DFT results

r2SCAN meta-GGA predicts that intermetallic CaNi4Sn2 (I4/mcm) has a per-atom electron population of the occupied Ni(3d) states of 9.0, a barycentre of the filled part of the Ni 3d band referenced to the Fermi energy of -1.72 eV, a per-atom electron population of the occupied Sn(5s) states of 1.5, a barycentre of the filled part of the Sn 5s band referenced to the Fermi energy of -8.23 eV, a per-atom electron population of the occupied Sn(5p) states of 3.3 and a barycentre of the filled part of the Sn 5p band referenced to the Fermi energy of -3.55 eV. r2SCAN meta-GGA gives Chevrel-phase SrMo6Se8 a per-atom electron population of the occupied Mo(4d) states of 5.2, a barycentre of the filled part of the Mo 4d band referenced to the Fermi energy of -2.48 eV, a per-atom electron population of the occupied Se(4p) states of 4.5 and a barycentre of the filled part of the Se 4p band referenced to the Fermi energy of -3.36 eV. r2SCAN meta-GGA gives the yttrium nickel germanide Y2Ni6Ge3 (P-62m) a per-atom electron population of the occupied Ge(4p) states of 3.1 and a barycentre of the filled part of the Ge 4p band referenced to the Fermi energy of -3.53 eV. r2SCAN meta-GGA predicts that Sr2AgAuP2 (P-6m2) has a per-atom electron population of the occupied Ag(4d) states of 9.8, a barycentre of the filled part of the Ag 4d band referenced to the Fermi energy of -5.73 eV, a per-atom electron population of the occupied Au(5d) states of 9.7, a barycentre of the filled part of the Au 5d band referenced to the Fermi energy of -5.53 eV, a per-atom electron population of the occupied P(3p) states of 4.6 and a barycentre of the filled part of the P 3p band referenced to the Fermi energy of -3.24 eV. r2SCAN meta-GGA predicts that the lead nickel protactinium sulfide Pb2NiPaS5 (Cmc2_1) has a per-atom electron population of the occupied Pa(5f) states of 1.7, a protactinium 5f band centre (filled states only, valence band top at zero) of -2.05 eV, a per-atom electron population of the occupied S(3p) states of 4.5 and a sulfur 3p band centre (filled states only, valence band top at zero) of -3.20 eV. r2SCAN meta-GGA predicts that CsH4F5 (I4_1/a) has a per-atom electron population of the occupied Cs(5p) states of 6.0, a cesium 5p band centre (filled states only, valence band top at zero) of -2.98 eV, a per-atom electron population of the occupied H(1s) states of 0.3, a hydrogen 1s band centre (filled states only, valence band top at zero) of -4.42 eV, a per-atom electron population of the occupied F(2p) states of 5.6 and a fluorine 2p band centre (filled states only, valence band top at zero) of -1.07 eV. r2SCAN meta-GGA gives Ca2Rh4GeP3 (P-4m2) a per-atom electron population of the occupied P(3p) states of 3.7 and a barycentre of the filled part of the P 3p band referenced to the Fermi energy of -4.68 eV. r2SCAN meta-GGA predicts that intermetallic Sm5Ir3 (P4/ncc) has a per-atom electron population of the occupied Sm(5d) states of 2.1, a barycentre of the filled part of the Sm 5d band referenced to the Fermi energy of -2.41 eV, a per-atom electron population of the occupied Ir(5d) states of 8.1 and a barycentre of the filled part of the Ir 5d band referenced to the Fermi energy of -2.61 eV. r2SCAN meta-GGA predicts that CuScOSe (P4/nmm) has a per-atom electron population of the occupied Se(4p) states of 4.9 and a selenium 4p band centre (filled states only, valence band top at zero) of -3.62 eV. r2SCAN meta-GGA predicts that the strontium ruthenium nitride Sr5Ru2N6 (C2/c) has a per-atom electron population of the occupied Ru(4d) states of 6.3, a barycentre of the filled part of the Ru 4d band referenced to the Fermi energy of -4.44 eV, a per-atom electron population of the occupied N(2p) states of 4.4 and a barycentre of the filled part of the N 2p band referenced to the Fermi energy of -3.84 eV. r2SCAN meta-GGA predicts that intermetallic Zr2Fe3Ga4 (Fmmm) has a per-atom electron population of the occupied Ga(4p) states of 2.3 and a barycentre of the filled part of the Ga 4p band referenced to the Fermi energy of -3.46 eV. r²SCAN+rVV10 gives La3AsTe2 (Immm) a per-atom electron population of the occupied La(5d) states of 2.1, a per-atom electron population of the occupied La(4f) states of 0.2, a barycentre of the filled part of the La 4f band referenced to the Fermi energy of -2.20 eV, a per-atom electron population of the occupied As(4s) states of 1.5, a barycentre of the filled part of the As 4s band referenced to the Fermi energy of -10.66 eV and a per-atom electron population of the occupied As(4p) states of 3.8.